Computed values

Task: estimate the HSE06 result for a neutral K vacancy in Rb3KAu2Sb2 (Pm) (32-atom cell) (remark: doubtful: the k-mesh, or the interpolation on it, may be too coarse).
Answer: calculated largest energy gap near the Fermi level 1.381 eV

Q: What does PBEsol+D3(BJ) give for a neutral H vacancy (site 3 of 5) in InNH5OF4 (P-1, No. 2) (24-atom supercell)?
A: The calculated largest energy gap near the Fermi level is 3.328 eV and the calculated HOMO-LUMO energy gap ΔE_HL is 1.414 eV.

Q: What does HSEsol give for substitutional Ru on the Hf site in scheelite HfGeO4 (1/4 substitution) (remark: doubtful)?
A: The calculated largest energy gap near the Fermi level is 2.172 eV.

Q: What does DD-RSH-CAM give for substitutional Co on the Zn site in ZnGa2O4 spinel (1/4 substitution)?
A: The calculated largest energy gap near the Fermi level is 5.522 eV, the calculated HOMO-LUMO energy gap ΔE_HL is 5.522 eV, the net magnetic moment of the simulation cell (spin only) is 3 Bohr magnetons and the highest spin moment of any atom is 2.741 Bohr magnetons.

Q: What does HSE06 give for a neutral In-on-Zn antisite in ZnInAlO4 (Cmcm, No. 63) (28-atom supercell)?
A: The calculated largest energy gap near the Fermi level is 2.878 eV and the calculated HOMO-LUMO energy gap ΔE_HL is 0.000 eV.

Task: estimate the HISS result for a neutral F interstitial in Ba2La2CoTe2O12 (R-3) (38-atom cell) (remark: doubtful).
Answer: calculated largest energy gap near the Fermi level 1.669 eV

Task: estimate the HSE06 result for RaPo (Fm-3m).
Answer: calculated largest energy gap near the Fermi level 2.166 eV and calculated HOMO-LUMO energy gap ΔE_HL 2.166 eV

Task: estimate the MS-PBEl result for substitutional S on the P site (4-fold site) in RbZn4P3 (R-3m, No. 166) (1/12 substitution).
Answer: calculated largest energy gap near the Fermi level 0.554 eV and calculated HOMO-LUMO energy gap ΔE_HL 0.000 eV

Q: What does r²SCAN give for InGaP2 (P-4m2)?
A: The calculated largest energy gap near the Fermi level is 1.412 eV and the calculated HOMO-LUMO energy gap ΔE_HL is 1.412 eV.
Measurements on InGaP2 (phase not stated) find a band gap of 1.8 eV.

Q: What does HSE06 give for substitutional B on the Al site (site 2 of 3) in InAl5N4As2 (R3, No. 146) (1/10 substitution)?
A: The calculated largest energy gap near the Fermi level is 1.141 eV and the calculated HOMO-LUMO energy gap ΔE_HL is 1.141 eV.

Q: What does r²SCAN0 give for substitutional Bi on the Te site (next to 3 Sc) in Sc2GeSb2Te7 (P-3m1, No. 164) (1/21 substitution) (remark: doubtful)?
A: The calculated largest energy gap near the Fermi level is 0.592 eV, the net magnetic moment of the simulation cell (spin only) is 0.000 Bohr magnetons and the highest spin moment of any atom is 0.001 Bohr magnetons.

Q: What does HSE06 give for YTlP2Se6 (P21, No. 4)?
A: The calculated largest energy gap near the Fermi level is 2.229 eV and the calculated HOMO-LUMO energy gap ΔE_HL is 2.229 eV.

Q: What does PBEsol give for Cl substituting for Se (next to 1 Cu and 2 Ga) in CuInGa4Se8 (P-42m) (1 in 16)?
A: The calculated largest energy gap near the Fermi level is 0.240 eV and the calculated HOMO-LUMO energy gap ΔE_HL is 0.000 eV.

Q: What does HSE06 give for substitutional P on the O site (site 2 of 4) in Ba4Ti3O10 (Fmm2, No. 42) (1/20 substitution) (remark: doubtful: the run may have ended in a false, metastable or unconverged electronic or spin state)?
A: The calculated largest energy gap near the Fermi level is 1.183 eV and the calculated HOMO-LUMO energy gap ΔE_HL is 0.000 eV.

Q: What does LDA give for Cd2SnO4 (Pbam, No. 55)?
A: The calculated largest energy gap near the Fermi level is 0.490 eV and the calculated HOMO-LUMO energy gap ΔE_HL is 0.490 eV.

Q: What does HSE06 give for MnGaAlO4 (Cmcm, No. 63) (remark: not the ground state)?
A: The calculated largest energy gap near the Fermi level is 2.571 eV, the calculated HOMO-LUMO energy gap ΔE_HL is 2.571 eV and the highest spin moment of any atom is 4.456 Bohr magnetons.

Q: What does HSE06 give for W substituting for Mo in CaMo2O4 (Imma) (1 in 8)?
A: The calculated largest energy gap near the Fermi level is 1.951 eV, the calculated HOMO-LUMO energy gap ΔE_HL is 1.951 eV, the net magnetic moment of the simulation cell (spin only) is 0.000 Bohr magnetons and the highest spin moment of any atom is 1.834 Bohr magnetons.

Task: estimate the HISS result for substitutional Ge on the Sn site in ZnAl2SnO6 (R3, No. 146) (1/4 substitution).
Answer: calculated largest energy gap near the Fermi level 6.155 eV and calculated HOMO-LUMO energy gap ΔE_HL 6.155 eV

Q: What does HSE06 give for substitutional S on the P site (site 4 of 6) in Ga7P6As (Cm, No. 8) (1/12 substitution)?
A: The calculated largest energy gap near the Fermi level is 1.958 eV and the calculated HOMO-LUMO energy gap ΔE_HL is 0.000 eV.

Q: What does DD-r²SCANH give for substitutional Pd on the Mg site (site 1 of 2) in Mg2SiO4 (P-3m1, No. 164) (1/8 substitution)?
A: The calculated largest energy gap near the Fermi level is 5.953 eV, the calculated HOMO-LUMO energy gap ΔE_HL is 5.953 eV, the net magnetic moment of the simulation cell (spin only) is 2 Bohr magnetons and the highest spin moment of any atom is 1.634 Bohr magnetons.
Experimentally, undoped Mg2SiO4 (forsterite, Pnma) has a band gap of 8.4 eV (single crystal).

Task: estimate the HSE06 result for a neutral Cl vacancy (6-fold site) in Rb2NaIrCl6 (I4/m, No. 87) (30-atom supercell).
Answer: calculated largest energy gap near the Fermi level 2.194 eV, calculated HOMO-LUMO energy gap ΔE_HL 2.194 eV, net magnetic moment of the simulation cell (spin only) 1 Bohr magnetons and highest spin moment of any atom 0.682 Bohr magnetons

Task: estimate the HSE06 result for a neutral S vacancy (5-fold site) in RbLiCdS2 (C2/m, No. 12) (30-atom supercell).
Answer: calculated largest energy gap near the Fermi level 2.112 eV and calculated HOMO-LUMO energy gap ΔE_HL 2.112 eV

Q: What does HISS give for substitutional Si on the Sn site in Ag2HgSnS2Se2 (Fmm2, No. 42) (1/4 substitution)?
A: The calculated largest energy gap near the Fermi level is 1.245 eV and the calculated HOMO-LUMO energy gap ΔE_HL is 1.245 eV.

Task: estimate the r²SCAN result for P substituting for Se in MgCd3S2Se2 (Amm2) (1 in 8).
Answer: calculated largest energy gap near the Fermi level 1.457 eV and calculated HOMO-LUMO energy gap ΔE_HL 0.000 eV